Compound, Case, Method, Remark, Mean ICOHP for H-Si pairs where the added H binds to 1 Si [eV], ICOBI_avg (H–Si) for added H with 1 H–Si bonds
"initially bare Si(111), with adatoms and rest atoms (2×2), after adsorbing 3.9 HF per nm²", 1.53 nm² cell, r2SCAN+rVV10, "a rebuilt layer, which a real surface needn't reach; from a provisional projection", -6.01, 0.94